{"compound": "bixbyite Y₂O₃", "system": "V_{O} defect", "method": "HSE06", "free-to-bound emission linewidth at 300 K (hole capture in charge state +1) [eV]": 0.62}
{"compound": "Ge(SeO₃)₂", "space_group": "Pa-3", "system": "Oᵢ defect", "method": "r2SCAN with HSE06 band edges", "free-to-bound emission linewidth at 300 K (hole capture in charge state -2) [eV]": 0.65}
{"compound": "RbNa2BO3", "space_group": "Pmmn", "system": "Rb vacancy", "method": "r2SCAN with HSE06 band edges", "remark": "further charges may be stable", "luminescence band width at 300 K for capture of an electron by the defect with charge 0 [eV]": 0.65}
{"compound": "ZnTe", "space_group": "F-43m", "system": "Ta on Zn's site", "method": "HSE06", "free-to-bound emission linewidth at 300 K (hole capture in charge state 0) [eV]": 0.27}
{"compound": "tetragonal scheelite BiVO4", "space_group": "I41/a", "system": "Pb on Bi's site", "method": "r2SCAN with HSE06 band edges", "luminescence band width at 300 K for capture of an electron by the defect with charge 0 [eV]": 0.50}
{"compound": "Rb₃Ac₂BiS₆", "space_group": "C2/m", "system": "Rb_{Ac} defect", "method": "r2SCAN+rVV10 with HSE06 band edges", "remark": "further charges may be stable", "luminescence band width at 300 K for capture of an electron by the defect with charge -1 [eV]": 0.46}
{"compound": "WMoSe₄", "space_group": "Cmm2", "system": "V_{Se} defect, at (0, 0.12, 0.33) on a 4e lattice site", "method": "r2SCAN+rVV10 with HSE06 band edges", "free-to-bound emission linewidth at 300 K (hole capture in charge state -1) [eV]": 0.17}
{"compound": "AlN", "space_group": "F-43m", "system": "Mg on Al's site", "method": "r2SCAN with HSE06 band edges", "remark": "further charges may be stable", "luminescence band width at 300 K for capture of an electron by the defect with charge 0 [eV]": 0.56}
{"compound": "SrY2O4", "space_group": "Pnma", "system": "Zr on Y's site, site 4c at 0.08 0.25 0.89", "method": "DD-RSH-CAM", "remark": "further charges may be stable", "free-to-bound emission linewidth at 300 K (hole capture in charge state 0) [eV]": 0.73}
{"compound": "LaY₇O₁₂", "space_group": "C2/c", "system": "V_{O} defect, on the 8f position with (x, y, z) = (0.13, 0.36, 0.03)", "method": "r2SCAN with HSE06 band edges", "free-to-bound emission linewidth at 300 K (hole capture in charge state +1) [eV]": 0.59}
{"compound": "Mg₂Al₄Si₅O₁₈", "space_group": "Cccm", "system": "Li_{Mg} defect", "method": "r2SCAN with HSE06 band edges", "remark": "further charges may be stable", "luminescence band width at 300 K for capture of an electron by the defect with charge 0 [eV]": 0.86}
{"compound": "Na₅Nd₄Si₄O₁₆F", "space_group": "I-4", "system": "Zr_{Nd} defect", "method": "r2SCAN with HSE06 band edges", "remark": "further charges may be stable", "free-to-bound emission linewidth at 300 K (hole capture in charge state 0) [eV]": 0.74}